Calculated properties

We ran DFT (PBE) on Ti6Si6C11As (P3m1) (pair in the middle configuration) (remark: doubtful: it includes the strain energy of another functional's geometry) and found that its interaction energy of the pair (negative for attraction) is -0.916 eV.
When CdPd5Au3In3Sn3 (P31m) (dopants far apart) is calculated with MACE-MPA-0 (machine-learned potential) (remark: doubtful: the cell, or its vacuum, may be too small for this result), the interaction energy of the pair (negative for attraction) is 0.081 eV.
When gallium iron selenide (Ga7FeSe8) (P3m1) (near pair) is calculated with optB88-vdW (remark: doubtful: it includes the strain energy of another functional's geometry), the interaction energy of the pair (negative for attraction) is -0.140 eV.
We ran PBE+D3(BJ) on Sb2Se25 (C2) (pair in the middle configuration) (remark: doubtful: it includes the strain energy of another functional's geometry) and found that its interaction energy of the pair (negative for attraction) is -0.092 eV.
We ran DFT (PBEsol) on Hg9Zn9P2S16 (Cm) (dopants far apart) (remark: doubtful: the reference from which the result counts may be unsound) and found that its interaction energy of the pair (negative for attraction) is 0.093 eV.
We ran DFT (PBEsol) on magnesium nickel platinum boride (Mg3Ni18Pt2B6) (Fmm2) (pair in the middle configuration) and found that its interaction energy of the pair (negative for attraction) is -0.071 eV.
When In2Ga6Te2SbSe5 (Cm) (dopants far apart) is calculated with PBE+D3(BJ), the interaction energy of the pair (negative for attraction) is 0.465 eV.
When the Mn-Fe-Co-Ni compound MnFe3Co2Ni10 (Pmm2) (near pair) is calculated with DFT (PBEsol) (remark: doubtful: the cells may differ in a second way, such as a distortion that only some of them made, so their differences needn't come from the stated change), the interaction energy of the pair (negative for attraction) is -0.079 eV.
We ran DFT (PBEsol) on Li8I7Br (I4/mmm) (dopants far apart) and found that its interaction energy of the pair (negative for attraction) is 0.018 eV.
When Nb2Sn2S5ClSe2 (Cm) (far pair) is calculated with PBE+D3(BJ) (remark: doubtful), the interaction energy of the pair (negative for attraction) is 0.292 eV.
We ran vdW-DF-C09 on Zr2Mo2S7Br (P3m1) (pair in the middle configuration) (remark: doubtful: it includes the strain energy of another functional's geometry) and found that its interaction energy of the pair (negative for attraction) is 1.199 eV.
When the Li-Al-Ga compound Li21Al2Ga12 (P-1) (near pair) is calculated with DFT (PBE) (remark: doubtful: it includes the strain energy of another functional's geometry), the interaction energy of the pair (negative for attraction) is 0.021 eV.